{"formula": "TiN(001)/amorphous Ta2O5/TiN(001) with an excess of 5.2 O atoms nm⁻²", "case": "added O atom (bonded to 2 Ti at 1.82 to 1.95 Å and 1 Ta at 2.18 Å; 1.8 Å into the amorphous Ta2O5 from the electrode's outer plane) at interstitial O (1.8 Å into the amorphous Ta2O5 from the electrode's outer plane) in a stack", "xc": "r²SCAN", "remark": "one small model of the interface; includes a wider rearrangement of the stack", "ground-state net Bader charge on the oxygen atom [e]": -1.11, "electron gain on the core-hole atom in bands within about 1 eV of the Fermi level": 0.00}
{"formula": "otherwise uncovered germanium (001) surface with 2×1 periodicity", "case": "reaction Si2H5* → SiH(SiH3)* + H* (decomposition of an adsorbed fragment; the group's H moves to a surface Ge atom that is bonded to its site, and its Si atom bonds to a surface Ge atom that is bonded to its site) at neighbouring atoms of two dimers in one row (Ge-Si2H5 and Ge-H), 2.56 nm² supercell", "xc": "r2SCAN+rVV10", "remark": "a state with two lone dangling bonds may have a lower, spin-polarized form", "product-state bond length of the newly formed H–Ge bond [Å]": 1.55, "product-state bond length of the newly formed Si–Ge bond [Å]": 2.41}
{"formula": "Co in place of Ni at the NiAl(110) / 3C-SiC(111) (Si-terminated) coincidence interface", "case": "solute coverage 1 atom per 1.16 nm², 10:14 coincidence cell, 10.9° rotation, SiC strained 1.4% and -0.6%", "xc": "GGA-PBEsol", "remark": "not checked against measurements; an idealized interface, with no sites tried inside the SiC", "lowest segregation energy, referenced to a substitutional site in bulk NiAl (negative values favour segregation) [eV]": -0.17}
{"formula": "saddle point for the gas-phase WCl3F2 + HF → WCl2F3 + HCl protonolysis reaction", "case": "reaction path with spin multiplicity 2", "xc": "ωB97X-D3(BJ)", "imaginary-mode wavenumber (magnitude) [cm⁻¹]": 613, "q_Hirshfeld (first reactant fragment) [e]": 0.05, "net spin population on the first reactant fragment": 0.97}
{"formula": "a-InGaZnO (In:Ga:Zn = 2:3:1)", "case": "O atom (bonded to 1 In and 2 Ga; 2.79 Å from the defect) at an O vacancy with one H 2.1 Å away (charge -1; as H on metal; the missing O was bonded to 1 In and 2 Ga; the metals nearest to the vacant site are Ga at 1.6 Å, Ga at 1.6 Å, In at 2.3 Å, Ga at 3.5 Å and Ga at 3.8 Å)", "xc": "LAK on r2SCAN geometries", "remark": "such values missed their lab check; a learned potential made the glass; metals trap two of the electrons, and in HSE06 such forms are almost never as stable as charge +1", "¹⁷O C_Q [MHz]": 4.85}
{"formula": "the reaction CoCl2* → CoCl* + Cl* on Al/Co-terminated CoAl(110) precovered with 5.5 C2H5 per nm²", "case": "0.91 nm² cell", "xc": "optB88-vdW//rev-vdW-DF2", "remark": "the same calculation in rev-vdW-DF2 missed its lab check on clean surfaces' barriers; the saddle has no imaginary mode on a rigid slab; the layer rearranges into a higher form than its reference, and a lower one may exist; the search may have missed a lower arrangement of the layer", "E_a,app (from the gas-phase reactant) [eV]": -1.86}
{"formula": "amorphous ternary oxide containing indium and zinc in a mole ratio of 2 to 1", "case": "O atom (bonded to 2 In and 2 Zn; 2.60 Å from the defect) at two interstitial H from a split H2 (charge 0; as one H on metal and a hydroxyl; the metals nearest to either H are Zn at 1.8 Å, In at 2.0 Å, Zn at 2.5 Å, In at 2.6 Å and In at 2.6 Å)", "xc": "HSE06 on r2SCAN geometries", "remark": "such values missed their lab check; a learned potential made the glass", "¹⁷O C_Q [MHz]": -2.13}
{"formula": "β-ZrF4(100) with one added ZrF4 unit", "case": "ligand transfer F* + HI → I* + HF, which hands I to the added Zr atom (originally bonded to 6 F), 1.54 nm² supercell", "xc": "rev-vdW-DF2//r2SCAN+rVV10", "remark": "r2SCAN+rVV10 missed its lab check on barriers", "barrier height measured from the adsorbed state [eV]": 0.37, "energy of the TS referenced to the separated reactants [eV]": 0.11, "activation energy of the reverse reaction, measured from the adsorbed products [eV]": 0.13, "largest cumulative energy rise from any state to a later one on the reaction and desorption pathway [eV]": 0.70}
{"formula": "vapor-phase ligand metathesis of Mo(CH2CHCH2)4 with Al(CH3)3 giving Mo(CH2CHCH2)3(CH3) and Al(CH2CHCH2)(CH3)2", "xc": "ωB97X-D3(BJ)", "Mo–C internuclear separation for the new bond in the first-listed product [Å]": 2.15, "Mo–C Mayer bond order in the first product (new bond)": 1.09, "net atomic charge of Mo in the first product by Hirshfeld partitioning [e]": 0.54, "length of the newly formed Al–C bond in the second product [Å]": 2.00, "MBO of the newly formed Al–C bond in product 2": 1.48, "charge on the aluminum centre in the second product by Hirshfeld partitioning [e]": 0.49}
{"formula": "freestanding anatase-phase (I41/amd) TiO2 nanosheet with (101) faces and 6 cation layers", "case": "2 Dy_Ti and 1 V_O in a bare 2×1 cell of 39 Å², dopants in the first subsurface cation layer", "xc": "LDA on r2SCAN+rVV10 geometries", "remark": "the same calculation in r2SCAN+rVV10 missed its lab check", "Dy segregation energy from the middle of the slab, negative values favourable [eV per Dy]": -0.177}
{"formula": "cubic diamond (C)", "case": "substitutional hafnium impurity (Hf_C), charge -1, spin 1/2, about D2d symmetry, nucleus: Hf with 12 C at 1.92 to 2.60 Å, part of the defect and with the most spin", "xc": "HSE", "remark": "hardly checked against measurements for such a metal; the orbital term is left out, and may be large; the isotropic part lacks core polarization", "¹⁷⁷Hf Fermi contact hyperfine interaction [MHz]": -16.5, "axial part (A∥ − A_iso)/2 of the ¹⁷⁷Hf hyperfine tensor [MHz]": -9.10}
{"formula": "bare Ag(111)", "case": "ordered monolayer of the phosphonic acid C11H25O3P (R-PO(OH)2 → RPO3H* + ½ H2, R = undecyl), 3.97 molecules per nm², 2 per cell", "xc": "optB88-vdW on rev-vdW-DF2 geometries", "remark": "this kind of calculation missed its lab check; such changes were mostly too negative; noisy by about 0.05 eV", "ΔΦ [eV]": -0.47}
{"formula": "dissociation of adsorbed CH3OH into adsorbed CH3 and OH on Rh(211) with 1.7 cyclopentadienyl (Cp) per nm² already adsorbed", "case": "supercell area of 1.78 nm²", "xc": "rev-vdW-DF2", "remark": "this method missed its lab check on clean surfaces' barriers; the layer rearranges into a higher form than its reference, and a lower one may exist; the search may have missed a lower arrangement of the layer", "activation energy from the adsorbed reactant [eV]": 1.61, "E_a of the reverse step, with the products adsorbed apart as the reference [eV]": 2.54, "E_a,app (from the gas-phase reactant) [eV]": 0.91}
{"formula": "antipolar orthorhombic (Pbca) HfO2 with Ca on 6.25% of the cation sites and W on 6.25% of the cation sites", "case": "stress-free, one quasi-random Hf28Ca2W2O64 cell", "xc": "HSE06 on r2SCAN+rVV10 geometries", "remark": "not checked against measurements", "ΔE_HOMO relative to the polar Pca2_1 phase, aligned at the anions [eV]": -0.04, "conduction-band offset relative to the polar Pca21 phase (anion-aligned) [eV]": -0.10}
{"formula": "monoclinic HfO2", "case": "calcium–niobium defect pair (Ca_Hf–Nb_Hf), charge -2, spin 1/2, about C1 symmetry, nucleus: Nb with 7 O at 1.95 to 2.27 Å, part of the defect and with the most spin", "xc": "r2SCAN on HSE06 geometries", "remark": "not checked against measurements", "nuclear quadrupole coupling constant for niobium-93 [MHz]": -103}
{"formula": "a-InGaZnO (In:Ga:Zn = 2:1:3)", "case": "O atom (bonded to 2 In, 1 Ga and 1 Zn; 2.72 Å from the defect) at an O vacancy holding one H (charge -1; as H on metal; the missing O was bonded to 2 In and 2 Zn; nearest metals In at 2.2 Å, In at 2.3 Å, Zn at 2.4 Å, Ga at 2.9 Å and Zn at 3.0 Å)", "xc": "r²SCAN", "remark": "such values missed their lab check; a learned potential made the glass; it may ionize in a larger cell; metals trap two of the electrons, and in HSE06 such forms are almost never as stable as charge +1", "¹⁷O C_Q [MHz]": -2.82, "η (EFG)": 0.17}
{"formula": "wurtzite AlN", "sg": "P6_3mc", "case": "substitutional phosphorus on the nitrogen site (P_N), q = +1, 1 unpaired spin", "xc": "r2SCAN + T-matrix", "remark": "not checked against measurements; the defect's scattering is probably a little low; a charged defect's resonance can depend on the cell's size; leaves out scattering by the defect's spin or reorientation", "ν_res, lowest resonant scattering frequency of phonons, sharp or broad, from phase shifts [THz]": 4.1}
{"formula": "amorphous Ta75Si25 with one Ta atom replaced by Re", "case": "mean of the per-site values", "xc": "RPBE on r2SCAN geometries", "remark": "not checked against measurements; a learned potential made the glass", "E_sub with μ_Re and μ_Ta set to the bulk elements [eV]": -0.38}
{"formula": "the transition state for diffusion of B into the Nb(110) surface", "case": "1.6 B atoms/nm², between its most stable site up to 2.15 Å deep and that 2.15 to 4.3 Å deep", "xc": "rev-vdW-DF2", "maximum relaxation distance of any host atom [Å]": 0.40, "host-lattice strain energy [eV]": 1.62}
{"formula": "alpha-Al2O3", "case": "substitutional selenium on the oxygen site (Se_O), charge +1, spin 1/2, about C2 symmetry, nucleus: O with 4 Al at 1.87 to 2.01 Å, 2.68 Å from the atom with the most spin, mean of 2 alike", "xc": "HSE", "remark": "this charge is never the stable one", "¹⁷O isotropic hyperfine coupling constant [MHz]": -11.4, "A_dip(¹⁷O) (A∥ = A_iso + 2A_dip) [MHz]": -7.41, "¹⁷O quadrupole coupling constant [MHz]": 2.80, "quadrupole asymmetry parameter": 0.20, "spin-up minus spin-down electron count in the atom's Voronoi cell [electrons]": 0.043, "N_s↑ − N_s↓ in the atom's PAW sphere [electrons]": 0.002}
{"formula": "Ta2N", "sg": "P-3m1", "case": "unsupported 1.78-nm-thick nanosheet with (10-10) faces, made, 20-atomic-layer slab with two Ta-terminated surfaces, each cleaved 0.89 Å above the underlying Ta layer", "xc": "RPBE on rescaled r2SCAN geometries", "remark": "functionals differ widely on its moments", "N(E_F) [states/(eV atom)]": 0.588}
{"formula": "vacuum-separated ZrO2 (111) slab containing 5 cation planes and constructed from the nonpolar orthorhombic structure (space group Pbcn)", "case": "Miller indices referred to a 5.0 × 5.6 × 5.2 Å cell, 2 H2O adsorbed per 48 Å² surface cell on each side", "xc": "r2SCAN on r2SCAN+rVV10 geometries", "remark": "the same calculation in r2SCAN+rVV10 missed its lab check; the Pbcn crystal isn't quite a minimum; the bare film is only metastable; it may have no barrier to the lower form; only metastable", "adsorption energy per H2O relative to the bare film (negative if favorable) [eV]": -1.645}
{"formula": "bare Ru(0001)", "case": "surface Ru atom (bonded to H and 9 Ru, and to C of the adsorbate; level with the adsorbate-free surface's top heavy atom; one of 2 alike) beside intact adsorbed NiCp2, coverage 0.99 per nm²", "xc": "RPBE ΔSCF on r2SCAN+rVV10 geometries", "remark": "its lab check passed, but had no case like this; partly dissociated, with a bond stretched by over 18%", "Ru 3d5/2 BE (vs. E_F, one-point calibration to experiment) [eV]": 279.72, "ΔBE(Ru 3d5/2) vs. the substrate peak [eV]": -0.27}
{"formula": "NbN", "sg": "P-6m2", "case": "diffusion of interstitial beryllium", "xc": "r²SCAN", "remark": "not checked against measurements", "migration barrier within the (001) plane [eV]": 5.10, "upper limit on the migration energy for diffusion in all three dimensions [eV]": 5.44, "dissolution energy of Be at the rate-limiting saddle point (reference: bulk beryllium) [eV]": 7.25}
{"formula": "TiB2", "sg": "P6/mmm", "case": "rhenium diffusing by the vacancy mechanism, at a Ti lattice site with a paired Ti vacancy, rich limits bounded by the pure elements or by spontaneously forming vacancies, no competing compounds included", "xc": "r²SCAN", "remark": "this method missed its lab check; may not be converged with the cell's size; diffusion in real samples may be far faster", "diffusion activation energy at the equilibrium vacancy concentration under Ti-rich conditions [eV]": 11.39, "diffusion activation energy at the equilibrium vacancy concentration under B-rich conditions [eV]": 8.02}
{"formula": "amorphous ternary oxide containing gallium and zinc in a mole ratio of 1 to 2", "case": "O atom (bonded to 1 Ga and 3 Zn; 3.54 Å from the defect) at interstitial H (charge -1; as a hydroxyl; nearest metals Zn at 2.3 Å, Zn at 2.4 Å, Zn at 2.6 Å, Zn at 2.7 Å and Ga at 3.0 Å)", "xc": "LAK on r2SCAN geometries", "remark": "such values missed their lab check; a learned potential made the glass; metals trap two of the electrons, and in HSE06 such forms are almost never as stable as charge +1; includes a lasting rearrangement of the glass; the sign means little, as η is near 1", "¹⁷O C_Q [MHz]": 2.23}
{"formula": "quartz (SiO2)", "sg": "P3_221", "case": "boron–potassium defect pair (B_Si–K_i), charge +1, spin 1/2, about C1 symmetry, nucleus: O with 1 Si at 1.65 Å and 1 K at 2.44 Å, with the most spin", "xc": "HSE", "¹⁷O isotropic hyperfine coupling constant [MHz]": -39.9, "A_dip(¹⁷O) (A∥ = A_iso + 2A_dip) [MHz]": -133, "¹⁷O quadrupole coupling constant [MHz]": -15.6, "quadrupole asymmetry parameter": 0.44, "spin-up minus spin-down electron count in the atom's Voronoi cell [electrons]": 0.907, "N_s↑ − N_s↓ in the atom's PAW sphere [electrons]": 0.012}
{"formula": "Cr3Si", "sg": "Pm-3n", "case": "antisite disorder, long-range order parameter 0.75, where 1 is ordered and 0 random, begun with parallel moments", "xc": "LDA on PBEsol geometries", "average magnitude of the atomic magnetic moments [μ_B]": 0.00, "largest absolute magnetic moment on any atom [μ_B]": 0.00}
{"formula": "H-covered Au(100) at a coverage of 17.8 H atoms/nm², starting from the clean surface", "case": "removal of one surface atom as Au(g), 1.34 nm² supercell", "xc": "RPBE//r2SCAN+rVV10", "remark": "not checked against measurements; a rebuilt layer, which a real surface needn't reach; an upper bound", "removal energy at the easiest site found, with any ligands taken from the surface [eV]": 2.42}
{"formula": "a-InGaZnO (In:Ga:Zn = 1:4:1)", "case": "sample 4, generated by quenching, no defect introduced", "xc": "LAK ΔSCF on r2SCAN geometries", "remark": "such values missed their lab check; a learned potential made the glass", "Δ[E_B(O 1s) − E_B(In 3d)] (mean binding energies, relative to crystalline In2O3) [eV]": 0.22, "change in mean [BE(O 1s) − BE(Ga 2p)] vs. crystalline β-Ga2O3 [eV]": -0.21, "Δ[E_B(O 1s) − E_B(Zn 2p)] (mean binding energies, relative to crystalline ZnO) [eV]": -0.25}
{"formula": "polar orthorhombic (Pca21) HfO2 with Y on 6.25% of the cation sites and compensating vacancies on 1.56% of the O sites", "case": "clamped to the polar phase's (111) plane at -2% biaxial strain, in its own lowest orientation, one quasi-random Hf30Y2O63 cell", "xc": "r2SCAN+rVV10", "remark": "not checked against measurements", "energy referenced to the polar Pca21 film [meV per formula unit]": -0.6}
{"formula": "overall reaction WCl6(g) + (3/2) N2H4(g) = W(s) + (3/2) N2(g) + 6 HCl(g)", "xc": "RPBE//rev-vdW-DF2", "remark": "this method missed its lab check, putting depositions too far uphill", "reaction energy (electronic) [eV]": 0.15, "reaction Gibbs energy at 200 °C with all gaseous species at partial pressures of 1 bar [eV]": -3.93, "reaction Gibbs energy at 300 °C with all gaseous species at partial pressures of 1 bar [eV]": -4.63, "reaction Gibbs energy at 400 °C with all gaseous species at partial pressures of 1 bar [eV]": -5.33}